Relaxed structures from a DFT study of a Si vacancy near the interface of SiO2 on relaxed Si0.75Ge0.25(001)

They can include metastable forms and reference structures, such as a clean host or a free molecule. Learned potentials proposed many of the starting structures, and made any amorphous part.

A periodic cell (Ge24H4O72Si111, charge -3, net moment 1 μB), relaxed in r2SCAN:
211
Lattice="10.9898 0 0 0 10.9898 0 0.0872 0.6446 30.3031" pbc="T T T"
H 2.701 8.329 0.02
O 10.6 5.232 0.107
O 10.904 0.374 0.288
O 5.274 9.115 0.424
O 3.486 10.948 0.379
Ge 6.592 1.211 0.559
Ge 1.71 7.314 0.578
Si 4.685 4.709 0.726
Si 6.559 6.268 0.742
Si 0.943 1.532 0.848
Si 9.856 10.201 0.805
Si 9.484 4.355 0.91
Si 5.753 8.233 1.745
Si 2.721 0.396 1.817
Si 2.865 5.693 1.913
Si 5.575 2.908 1.959
Si 0.091 8.503 1.95
Si 8.191 0.208 2.068
Si 10.807 2.963 2.202
Si 8.194 5.657 2.273
Si 4.127 1.607 3.284
Si 1.425 4.334 3.287
Si 4.201 7.104 3.257
Si 9.669 7.148 3.345
Si 6.924 9.666 3.29
Si 1.524 9.83 3.263
Si 9.513 1.548 3.51
Si 6.911 4.157 3.495
Ge 5.491 0.119 4.628
Ge 0.052 0.138 4.709
Si 2.775 2.966 4.68
Ge 0.036 5.696 4.699
Ge 5.488 5.651 4.72
Si 2.845 8.459 4.67
Si 8.319 8.453 4.75
Si 8.258 2.905 4.913
Ge 1.415 1.593 6.113
Si 4.104 4.288 6.125
Ge 6.94 7.04 6.121
Ge 1.444 7.1 6.099
Si 4.147 9.789 6.107
Ge 6.849 1.485 6.168
Si 9.667 4.319 6.156
Si 9.653 9.791 6.156
Si 2.804 0.183 7.484
Si 8.326 0.197 7.54
Si 10.976 2.916 7.522
Si 5.506 2.952 7.503
Si 8.259 5.614 7.532
Si 2.77 5.668 7.498
Si 0.022 8.423 7.519
Si 5.537 8.45 7.475
Si 1.383 4.289 8.842
Si 4.171 7.053 8.819
Si 1.411 9.816 8.846
Si 6.909 9.815 8.84
Si 4.167 1.553 8.854
Si 9.445 1.768 8.931
Si 7.076 4.063 8.891
Si 9.632 7.016 8.855
Ge 5.59 5.578 10.133
Ge 10.945 0.266 10.175
Si 2.801 2.95 10.179
Si 2.815 8.437 10.211
Si 8.274 8.44 10.174
Ge 5.648 0.29 10.287
Ge 10.893 5.529 10.274
Ge 7.32 1.947 11.335
Si 9.417 3.997 11.47
Ge 1.401 6.994 11.541
Si 4.204 9.814 11.537
Ge 1.426 1.618 11.618
Si 4.171 4.279 11.572
Ge 6.929 7.028 11.579
Si 9.61 9.808 11.553
Si 5.638 2.971 12.872
Si 8.336 5.587 12.884
Si 5.516 8.428 12.943
Si 10.971 8.4 12.857
Si 2.869 11.183 12.915
Si 8.285 11.239 12.885
Si 10.989 3.02 12.968
Si 2.787 5.608 12.955
Si 1.383 9.785 14.104
Si 4.291 1.623 14.236
Si 9.644 6.977 14.242
Si 6.998 9.77 14.23
Si 9.669 1.584 14.285
Si 6.872 4.41 14.311
Si 4.089 7.051 14.274
Si 1.442 4.258 14.4
Si 2.649 8.42 15.532
Si 8.284 3.011 15.58
Si 8.343 8.387 15.613
Ge 0.085 11.149 15.61
Ge 5.686 11.173 15.612
Si 2.846 2.826 15.712
Ge 0.073 5.735 15.769
Ge 5.479 5.821 15.764
Ge 3.759 10.149 16.669
Si 2.023 0.823 16.814
Si 10.127 9.343 16.816
Si 0.883 7.7 16.938
Si 7.113 1.581 16.963
Si 4.211 4.239 17.043
Ge 9.734 4.151 17.123
Si 6.897 7.262 17.109
H 10.732 3.105 17.643
O 8.337 0.976 17.931
O 7.513 6.159 18.149
H 3.939 9.747 18.126
Si 5.48 2.636 18.226
O 3.285 5.043 18.207
O 6.322 8.414 18.177
O 9.739 9.766 18.391
O 1.857 0.67 18.502
O 1.119 7.589 18.61
O 4.36 1.516 18.693
Si 8.733 5.417 18.892
Si 8.845 10.934 19.047
O 0.868 5.097 19.335
Si 2.913 1.499 19.397
Si 2.361 4.517 19.417
O 2.227 2.942 19.451
O 9.755 6.575 19.451
Si 0.367 6.604 19.637
Si 6.473 9.066 19.637
O 6.087 3.144 19.66
O 7.507 10.299 19.718
O 9.729 0.704 20.207
O 8.085 4.738 20.244
O 5.026 9.598 20.194
Si 6.632 4.212 20.708
O 5.544 5.404 20.848
O 6.988 7.982 20.758
O 3.165 1.039 20.928
O 2.962 4.921 20.865
O 3.8 7.383 20.881
O 0.752 6.927 21.183
Si 4.115 5.886 21.397
Si 4.206 8.861 21.382
Si 10.28 11.303 21.672
O 2.882 9.643 21.861
O 9.975 9.729 21.865
O 0.874 0.485 21.959
O 6.775 3.455 22.132
Si 2.459 11.196 22.099
Si 6.742 8.027 22.355
O 5.27 8.676 22.622
Si 0.437 6.643 22.729
O 9.478 1.141 22.809
O 6.872 6.536 22.945
O 4.054 5.853 23.015
O 10.929 5.152 23.133
O 10.122 7.491 23.134
O 7.837 8.921 23.127
Si 9.445 8.931 23.15
O 3.001 0.602 23.575
Si 6.362 3.095 23.639
O 1.75 6.985 23.627
O 5.01 2.232 23.742
Si 9.077 1.839 24.206
Si 3.103 6.326 24.235
O 7.51 2.16 24.259
O 9.922 3.183 24.377
Si 10.046 4.774 24.443
Si 7.045 5.871 24.406
O 6.214 4.481 24.475
O 9.887 9.566 24.534
Si 3.946 1.395 24.621
O 8.602 5.494 24.56
O 2.78 5.036 25.139
O 3.888 7.406 25.148
O 3.03 2.453 25.42
O 9.369 0.919 25.493
O 6.486 6.941 25.5
O 4.665 11.435 25.733
O 10.837 5.181 25.784
Si 10.064 10.497 25.802
O 0.666 10.674 26.005
Si 3.156 3.868 26.177
Si 5.121 7.52 26.201
O 5.224 9.064 26.68
O 4.606 4.064 26.855
Si 4.495 10.473 27.049
O 9.406 9.821 27.115
O 2.907 10.253 27.272
O 2.157 3.885 27.418
Si 10.572 5.131 27.375
Si 1.433 10.861 27.418
O 4.851 6.599 27.5
O 9.074 5.646 27.71
O 1.371 1.43 27.772
O 10.714 3.603 27.946
Si 5.138 5.077 28.004
O 0.669 6.145 28.032
O 6.709 4.722 28.099
Si 1.179 2.943 28.271
O 5.055 11.092 28.446
O 0.623 10.011 28.523
Si 10.054 9.528 28.573
Si 7.944 5.436 28.853
O 10.09 7.976 28.955
O 4.434 4.913 29.445
Si 0.312 6.968 29.4
O 7.367 6.815 29.512
H 7.368 2.366 29.602
O 9.236 10.329 29.7
O 1.549 3.013 29.826
O 8.548 4.47 30.015
Si 5.057 11.224 30.105

A periodic cell (Ge24H4O72Si111, charge -2), relaxed in r2SCAN:
211
Lattice="10.9898 0 0 0 10.9898 0 0.0872 0.6446 30.3031" pbc="T T T"
O 10.665 5.266 0.126
H 2.737 8.383 0.054
O 10.949 0.414 0.328
O 3.532 0.014 0.41
O 5.316 9.172 0.462
Ge 6.63 1.257 0.566
Ge 1.741 7.359 0.588
Si 4.719 4.76 0.745
Si 6.595 6.324 0.768
Si 9.893 10.245 0.83
Si 0.987 1.581 0.867
Si 9.535 4.424 0.939
Si 2.772 0.456 1.845
Si 5.797 8.292 1.777
Si 2.903 5.748 1.933
Si 5.628 2.962 1.974
Si 0.133 8.55 1.972
Si 8.232 0.267 2.086
Si 10.864 3.021 2.228
Si 8.243 5.738 2.302
Si 4.189 1.667 3.317
Si 1.489 4.385 3.329
Si 4.239 7.156 3.275
Si 6.972 9.737 3.327
Si 1.568 9.881 3.277
Si 9.711 7.228 3.396
Si 9.559 1.61 3.523
Si 6.969 4.215 3.505
Ge 0.099 0.2 4.715
Ge 5.554 0.195 4.68
Si 2.866 3.029 4.736
Ge 0.073 5.743 4.718
Ge 5.541 5.707 4.725
Si 2.889 8.513 4.681
Si 8.37 8.56 4.81
Si 8.31 2.965 4.932
Ge 1.476 1.637 6.116
Ge 6.978 7.11 6.12
Ge 1.483 7.15 6.094
Si 4.193 9.845 6.115
Ge 6.923 1.573 6.237
Si 4.221 4.351 6.193
Si 9.707 4.369 6.187
Si 9.707 9.922 6.227
Si 2.858 0.227 7.497
Si 0.089 2.987 7.521
Si 2.821 5.729 7.487
Si 8.315 5.722 7.529
Si 0.073 8.487 7.507
Si 5.574 8.511 7.483
Si 5.638 3.032 7.63
Si 8.389 0.341 7.67
Si 1.45 4.359 8.833
Si 4.174 7.125 8.806
Si 9.694 7.09 8.838
Si 1.478 9.822 8.838
Si 4.206 1.621 8.867
Si 6.971 9.857 8.855
Si 9.726 1.837 9.093
Si 7.154 4.326 9.052
Ge 5.513 5.684 10.149
Si 2.798 2.963 10.188
Ge 10.802 5.45 10.215
Si 2.8 8.423 10.207
Si 8.288 8.44 10.179
Ge 0.069 11.177 10.212
Ge 5.634 0.279 10.26
Si 8.958 3.6 10.893
Ge 1.341 6.928 11.511
Ge 1.466 1.585 11.637
Ge 7.15 1.784 11.598
Si 4.156 4.289 11.569
Ge 6.898 7.06 11.583
Si 4.195 9.8 11.566
Si 9.622 9.785 11.556
Si 8.213 5.391 12.673
Si 10.807 2.916 12.757
Si 10.93 8.323 12.844
Si 2.723 5.559 12.936
Si 2.848 11.132 12.949
Si 5.531 2.96 12.951
Si 5.474 8.398 12.963
Si 8.287 11.134 12.964
Si 9.575 6.801 14.098
Si 1.343 9.714 14.102
Si 9.658 1.542 14.28
Si 4.23 1.554 14.288
Si 1.3 4.164 14.258
Si 6.837 4.382 14.309
Si 4.032 7 14.259
Si 6.945 9.693 14.268
Si 8.307 8.233 15.532
Si 2.616 8.366 15.532
Si 8.257 2.969 15.558
Ge 11.032 11.078 15.603
Si 2.715 2.773 15.666
Ge 11.003 5.654 15.689
Ge 5.415 5.77 15.75
Ge 5.659 11.123 15.656
Ge 3.715 10.091 16.683
Si 1.968 0.759 16.819
Si 10.072 9.244 16.757
Si 0.835 7.613 16.892
Si 7.097 1.557 16.969
Si 4.109 4.185 16.988
Ge 9.711 4.095 17.097
Si 6.854 7.197 17.09
H 10.714 3.048 17.602
O 8.33 0.961 17.924
O 7.474 6.081 18.106
H 3.887 9.678 18.137
Si 5.412 2.601 18.181
O 3.228 5.005 18.169
O 6.325 8.37 18.15
O 9.645 9.682 18.314
O 1.816 0.632 18.504
O 4.323 1.446 18.633
O 1.059 7.495 18.559
Si 8.696 5.35 18.862
Si 8.823 10.881 19.017
O 0.83 5.025 19.336
Si 2.898 1.452 19.387
O 2.231 2.901 19.438
Si 2.337 4.477 19.407
O 9.71 6.505 19.43
O 5.944 3.174 19.615
Si 0.322 6.533 19.625
Si 6.459 9.028 19.617
O 7.473 10.277 19.685
O 9.742 0.614 20.169
O 8.037 4.652 20.19
O 5.01 9.553 20.166
Si 6.564 4.196 20.671
O 6.995 7.958 20.737
O 2.955 4.901 20.839
O 5.531 5.434 20.826
O 3.186 1.007 20.914
O 3.752 7.374 20.874
O 0.714 6.877 21.162
Si 4.092 5.881 21.383
Si 4.197 8.841 21.375
Si 10.292 11.281 21.656
O 0.886 0.486 21.922
O 2.889 9.636 21.876
O 10.006 9.715 21.907
O 6.701 3.431 22.084
Si 2.466 11.19 22.1
Si 6.753 8.007 22.338
O 5.275 8.645 22.598
Si 0.42 6.608 22.72
O 9.494 1.16 22.765
O 6.896 6.519 22.932
O 4.044 5.839 22.999
O 10.918 5.119 23.142
O 10.105 7.455 23.122
O 7.839 8.914 23.108
Si 9.447 8.904 23.171
O 2.983 0.612 23.579
Si 6.341 3.088 23.609
O 1.741 6.958 23.605
O 4.997 2.222 23.738
Si 9.075 1.829 24.175
O 7.512 2.166 24.198
Si 3.1 6.318 24.224
O 9.928 3.158 24.415
O 6.202 4.473 24.449
Si 7.043 5.859 24.398
Si 10.042 4.753 24.462
Si 3.94 1.394 24.628
O 8.594 5.466 24.578
O 9.881 9.489 24.582
O 2.804 5.034 25.144
O 3.88 7.411 25.13
O 9.324 0.872 25.444
O 3.043 2.454 25.448
O 6.474 6.935 25.482
O 4.67 11.434 25.733
O 10.835 5.186 25.797
Si 10.047 10.48 25.808
O 0.645 10.698 26.015
Si 3.178 3.875 26.193
Si 5.113 7.524 26.186
O 5.21 9.066 26.679
O 4.625 4.069 26.888
O 9.399 9.844 27.148
Si 4.494 10.481 27.051
O 2.902 10.29 27.276
O 2.169 3.913 27.426
Si 10.585 5.167 27.389
Si 1.426 10.894 27.419
O 4.852 6.61 27.493
O 9.091 5.688 27.739
O 1.357 1.461 27.781
O 10.729 3.649 27.988
Si 5.153 5.101 28.021
O 0.682 6.196 28.029
O 6.728 4.761 28.141
Si 1.193 2.975 28.284
O 0.631 10.042 28.537
O 5.061 11.096 28.455
Si 10.063 9.562 28.599
Si 7.965 5.484 28.883
O 10.105 8.014 29.002
Si 0.343 7.011 29.404
O 4.457 4.962 29.472
O 7.39 6.869 29.538
H 7.427 2.427 29.629
O 9.263 10.373 29.734
O 1.586 3.042 29.837
O 8.576 4.541 30.065
Si 5.088 11.264 30.108

A periodic cell (Ge24H4O72Si111, charge -2), relaxed in r2SCAN:
211
Lattice="10.9898 0 0 0 10.9898 0 0.0872 0.6446 30.3031" pbc="T T T"
H 2.74 8.293 0.049
O 10.631 5.212 0.12
O 10.941 0.327 0.317
O 5.305 9.08 0.437
O 3.53 10.92 0.391
Ge 6.641 1.155 0.571
Ge 1.743 7.27 0.58
Si 4.718 4.672 0.731
Si 0.979 1.494 0.849
Si 6.592 6.232 0.756
Si 9.892 10.152 0.82
Si 9.52 4.325 0.914
Si 2.763 0.363 1.822
Si 5.788 8.198 1.752
Si 2.901 5.654 1.927
Si 5.622 2.862 1.954
Si 0.131 8.456 1.96
Si 8.235 0.157 2.095
Si 10.849 2.928 2.208
Si 8.228 5.618 2.287
Si 4.182 1.563 3.29
Si 1.471 4.286 3.308
Si 4.241 7.059 3.274
Si 6.963 9.614 3.315
Si 1.568 9.788 3.264
Si 9.71 7.1 3.355
Si 9.566 1.508 3.522
Si 6.954 4.105 3.497
Ge 5.534 11.064 4.648
Ge 0.112 0.1 4.72
Si 2.84 2.916 4.696
Ge 0.073 5.65 4.71
Ge 5.532 5.59 4.726
Si 2.885 8.42 4.676
Si 8.354 8.383 4.771
Si 8.301 2.858 4.921
Ge 1.512 1.531 6.133
Ge 6.975 6.956 6.149
Ge 1.486 7.053 6.096
Si 4.191 9.738 6.12
Si 9.696 9.743 6.141
Ge 6.901 1.444 6.188
Si 4.164 4.236 6.156
Si 9.71 4.263 6.17
Si 0.098 2.896 7.497
Si 2.819 5.632 7.499
Si 0.07 8.39 7.5
Si 5.565 8.381 7.475
Si 2.903 11.124 7.545
Si 8.343 11.088 7.531
Si 5.529 2.861 7.553
Si 8.321 5.55 7.579
Si 9.699 1.545 8.831
Si 4.188 7.015 8.837
Si 9.675 7.006 8.844
Si 1.482 9.74 8.839
Si 6.915 9.738 8.843
Si 1.475 4.243 8.858
Si 4.279 1.476 8.988
Si 6.968 4.114 8.961
Si 2.864 2.908 10.231
Ge 0.031 5.598 10.215
Ge 5.537 5.588 10.214
Si 2.838 8.399 10.213
Si 8.293 8.398 10.157
Ge 0.073 11.129 10.187
Ge 8.271 2.603 10.469
Ge 5.824 11.181 10.456
Si 9.463 9.922 11.499
Ge 1.432 1.603 11.631
Si 9.621 4.255 11.605
Ge 1.396 7.054 11.587
Ge 6.894 7.069 11.596
Si 4.179 9.798 11.551
Si 4.214 4.21 11.659
Si 7.883 0.602 12.439
Si 10.864 8.494 12.838
Si 8.245 5.646 12.945
Si 2.864 11.197 12.946
Si 5.721 2.863 12.965
Si 11.008 3.001 13.017
Si 2.78 5.607 12.985
Si 5.459 8.444 12.973
Si 9.457 1.634 14.134
Si 1.317 9.828 14.09
Si 6.906 9.951 14.084
Si 9.577 7.061 14.24
Si 4.226 1.681 14.298
Si 4.036 7.078 14.313
Si 1.399 4.315 14.432
Si 6.791 4.431 14.364
Si 2.561 8.455 15.527
Si 8.249 8.536 15.512
Ge 10.941 11.207 15.51
Si 8.229 3.05 15.59
Ge 5.61 11.2 15.637
Si 2.769 2.886 15.753
Ge 10.977 5.794 15.765
Ge 5.423 5.876 15.809
Ge 3.65 10.192 16.67
Si 1.896 0.883 16.782
Si 10.043 9.405 16.773
Si 0.795 7.756 16.939
Si 7.058 1.61 16.979
Ge 9.692 4.183 17.119
Si 4.161 4.285 17.086
Si 6.844 7.378 17.065
H 10.721 3.164 17.629
O 8.283 1.036 17.96
O 7.563 6.297 18.053
H 3.807 9.781 18.13
Si 5.404 2.642 18.239
O 6.282 8.501 18.158
O 3.253 5.085 18.257
O 9.656 9.811 18.347
O 1.737 0.724 18.465
O 4.258 1.521 18.634
O 1.031 7.639 18.603
Si 8.688 5.479 18.86
Si 8.795 10.973 19.059
O 0.83 5.143 19.341
Si 2.823 1.514 19.37
O 2.169 2.971 19.455
Si 2.313 4.545 19.452
O 9.709 6.591 19.496
Si 6.431 9.106 19.642
O 5.979 3.105 19.701
Si 0.321 6.644 19.658
O 7.463 10.34 19.74
O 7.979 4.756 20.147
O 9.709 0.71 20.212
O 4.979 9.613 20.198
Si 6.57 4.202 20.699
O 6.949 7.995 20.733
O 3.098 1.023 20.883
O 2.9 4.931 20.909
O 5.485 5.394 20.852
O 3.762 7.386 20.883
O 0.73 6.976 21.193
Si 4.069 5.893 21.417
Si 4.172 8.863 21.388
Si 10.254 11.3 21.68
O 2.852 9.645 21.874
O 9.956 9.723 21.859
O 0.844 0.489 21.979
O 6.794 3.467 22.123
Si 2.431 11.2 22.094
Si 6.72 8.024 22.336
O 5.246 8.665 22.616
Si 0.429 6.671 22.742
O 9.442 1.121 22.82
O 6.872 6.531 22.918
O 4.041 5.87 23.033
O 10.93 5.171 23.124
O 7.813 8.92 23.106
O 10.115 7.507 23.168
Si 9.419 8.94 23.151
O 3 0.624 23.554
Si 6.37 3.099 23.63
O 1.744 7.004 23.641
O 5.026 2.223 23.72
Si 9.08 1.843 24.215
O 7.517 2.182 24.277
O 9.941 3.181 24.342
Si 3.091 6.338 24.256
Si 10.047 4.773 24.427
Si 7.043 5.87 24.382
O 6.2 4.487 24.458
O 8.598 5.481 24.545
O 9.832 9.597 24.534
Si 3.956 1.398 24.605
O 2.768 5.047 25.158
O 3.882 7.408 25.177
O 3.052 2.463 25.409
O 9.391 0.945 25.517
O 6.49 6.942 25.477
O 4.666 11.434 25.723
O 10.833 5.167 25.778
Si 10.059 10.505 25.808
O 0.669 10.641 25.999
Si 3.169 3.871 26.177
Si 5.138 7.519 26.201
O 5.25 9.064 26.673
O 4.621 4.077 26.852
Si 4.509 10.466 27.035
O 9.413 9.823 27.128
O 2.924 10.239 27.267
O 2.183 3.862 27.43
Si 10.588 5.107 27.368
Si 1.445 10.837 27.405
O 4.899 6.604 27.514
O 9.093 5.623 27.723
O 1.376 1.405 27.76
O 10.733 3.581 27.945
Si 5.161 5.075 28.006
O 0.688 6.117 28.031
O 6.726 4.694 28.122
Si 1.196 2.916 28.264
O 5.073 11.069 28.446
O 0.645 9.989 28.523
Si 10.076 9.508 28.573
Si 7.969 5.404 28.864
O 10.118 7.955 28.957
Si 0.335 6.94 29.395
O 4.455 4.908 29.45
O 7.402 6.783 29.536
H 7.447 2.313 29.633
O 9.265 10.292 29.721
O 1.565 2.972 29.824
O 8.58 4.439 30.028
Si 5.092 11.186 30.1

A periodic cell (Ge24H4O72Si111, charge -2), relaxed in r2SCAN:
211
Lattice="10.9898 0 0 0 10.9898 0 0.0872 0.6446 30.3031" pbc="T T T"
O 10.597 5.268 0.142
H 2.677 8.38 0.064
O 10.863 0.428 0.299
O 5.252 9.15 0.449
O 3.454 10.971 0.416
Ge 6.535 1.253 0.589
Ge 1.678 7.364 0.607
Si 4.658 4.745 0.737
Si 6.536 6.301 0.758
Si 9.819 10.25 0.809
Si 0.912 1.578 0.853
Si 9.467 4.41 0.941
Si 2.679 0.44 1.838
Si 5.733 8.266 1.762
Si 2.838 5.732 1.923
Si 5.522 2.948 2
Si 0.056 8.563 1.972
Si 8.156 0.255 2.078
Si 10.784 3.005 2.223
Si 8.174 5.722 2.303
Si 4.059 1.651 3.328
Si 1.4 4.379 3.305
Si 4.172 7.141 3.265
Si 6.896 9.711 3.306
Si 1.481 9.885 3.299
Si 9.636 7.234 3.387
Si 9.485 1.59 3.523
Si 6.897 4.194 3.501
Ge 5.447 0.152 4.628
Si 2.688 2.996 4.749
Ge 5.469 5.686 4.708
Ge 0.017 5.757 4.695
Si 2.816 8.499 4.674
Ge 10.993 0.191 4.755
Si 8.299 8.563 4.813
Si 8.237 2.945 4.929
Si 4.079 4.336 6.112
Si 9.669 4.371 6.144
Ge 6.903 7.099 6.098
Ge 1.412 7.158 6.106
Si 4.102 9.832 6.114
Ge 6.827 1.492 6.159
Ge 1.275 1.656 6.234
Si 9.596 9.94 6.276
Si 2.742 0.212 7.495
Si 5.471 2.955 7.45
Si 2.764 5.711 7.476
Si 8.274 5.697 7.466
Si 5.508 8.476 7.462
Si 10.993 8.502 7.525
Si 8.28 0.404 7.72
Si 10.795 2.998 7.693
Si 7.129 4.064 8.732
Si 4.146 1.569 8.83
Si 1.414 4.309 8.804
Si 4.195 7.039 8.799
Si 9.642 7.06 8.833
Si 6.918 9.807 8.805
Si 1.362 9.873 8.889
Si 8.96 2.328 9.436
Ge 5.645 5.534 10.101
Ge 10.841 0.378 10.184
Si 2.794 2.941 10.169
Ge 11.012 5.629 10.201
Si 2.818 8.43 10.184
Si 8.29 8.45 10.167
Ge 5.557 11.169 10.211
Ge 7.208 1.599 11.364
Si 9.669 4.015 11.36
Si 4.217 4.234 11.529
Ge 6.971 6.99 11.538
Si 9.685 9.759 11.544
Ge 1.483 1.538 11.606
Ge 1.477 6.994 11.568
Si 4.209 9.742 11.563
Si 5.685 2.911 12.815
Si 8.37 5.492 12.782
Si 0.086 2.938 12.949
Si 2.849 5.555 12.938
Si 11.008 8.346 12.867
Si 5.557 8.357 12.932
Si 2.907 11.125 12.93
Si 8.347 11.111 12.917
Si 1.412 9.735 14.116
Si 4.356 1.545 14.214
Si 9.695 6.869 14.195
Si 7.021 9.684 14.245
Si 9.701 1.544 14.266
Si 6.937 4.337 14.257
Si 4.128 6.998 14.267
Si 1.49 4.217 14.379
Si 2.69 8.367 15.531
Si 8.328 2.962 15.566
Si 8.391 8.287 15.58
Ge 0.112 11.106 15.603
Ge 5.733 11.112 15.622
Si 2.896 2.769 15.667
Ge 5.535 5.75 15.715
Ge 0.116 5.672 15.763
Ge 3.793 10.099 16.663
Si 2.06 0.775 16.796
Si 10.159 9.287 16.792
Si 0.918 7.652 16.929
Si 7.16 1.537 16.959
Si 4.251 4.186 17.002
Ge 9.779 4.087 17.119
Si 6.937 7.196 17.092
H 10.767 3.026 17.623
O 8.398 0.942 17.905
O 3.331 5.029 18.138
O 7.547 6.078 18.11
H 3.969 9.701 18.12
Si 5.511 2.592 18.21
O 6.36 8.345 18.153
O 9.75 9.707 18.358
O 1.898 0.641 18.479
O 1.137 7.551 18.598
O 4.407 1.451 18.659
Si 8.761 5.353 18.883
Si 8.877 10.887 19.028
O 0.913 5.057 19.276
Si 2.961 1.47 19.374
O 2.3 2.923 19.364
Si 2.416 4.499 19.36
O 9.783 6.515 19.42
O 6.069 3.149 19.639
Si 0.394 6.549 19.623
Si 6.498 9.021 19.612
O 7.52 10.265 19.663
O 5.048 9.559 20.149
O 9.756 0.654 20.187
O 8.1 4.688 20.228
Si 6.629 4.205 20.697
O 7.021 7.961 20.746
O 3.01 4.899 20.806
O 5.572 5.425 20.825
O 3.2 1.048 20.913
O 3.799 7.376 20.865
O 0.768 6.846 21.17
Si 4.131 5.881 21.376
Si 4.223 8.853 21.356
Si 10.309 11.303 21.668
O 2.909 9.652 21.829
O 0.905 0.497 21.924
O 10.013 9.736 21.898
O 6.742 3.452 22.118
Si 2.486 11.202 22.086
Si 6.764 8.021 22.346
O 5.29 8.674 22.59
Si 0.437 6.602 22.723
O 9.513 1.179 22.781
O 4.048 5.834 22.99
O 6.881 6.537 22.951
O 10.116 7.459 23.082
O 7.856 8.923 23.111
O 10.927 5.12 23.156
Si 9.465 8.909 23.156
O 3.012 0.602 23.566
Si 6.353 3.1 23.636
O 1.749 6.964 23.613
O 5.006 2.235 23.757
Si 9.081 1.836 24.193
O 7.517 2.17 24.223
Si 3.109 6.315 24.22
O 9.928 3.168 24.444
Si 7.045 5.873 24.416
O 6.208 4.486 24.473
Si 10.044 4.763 24.475
Si 3.941 1.394 24.631
O 8.599 5.484 24.571
O 9.913 9.484 24.566
O 2.799 5.031 25.135
O 3.895 7.406 25.119
O 9.323 0.861 25.447
O 3.018 2.447 25.431
O 6.483 6.945 25.507
O 4.653 11.433 25.746
O 10.827 5.207 25.809
Si 10.047 10.468 25.802
O 0.64 10.695 26.02
Si 3.151 3.865 26.184
Si 5.109 7.522 26.197
O 5.193 9.063 26.695
O 4.596 4.05 26.882
O 9.383 9.821 27.126
Si 4.469 10.477 27.063
O 2.879 10.271 27.284
O 2.136 3.905 27.413
Si 10.559 5.163 27.399
Si 1.407 10.884 27.432
O 4.824 6.595 27.488
O 9.06 5.679 27.738
O 1.348 1.452 27.791
O 10.697 3.635 27.972
Si 5.121 5.084 28.014
O 6.696 4.747 28.122
O 0.652 6.181 28.06
Si 1.163 2.969 28.279
O 0.595 10.037 28.541
O 5.019 11.102 28.466
Si 10.027 9.553 28.589
Si 7.925 5.472 28.875
O 10.061 8.007 28.996
Si 0.292 7.005 29.424
O 4.42 4.937 29.46
O 7.339 6.852 29.53
H 7.303 2.446 29.645
O 9.207 10.367 29.708
O 1.537 3.047 29.836
O 8.525 4.524 30.055
Si 5.019 11.252 30.121
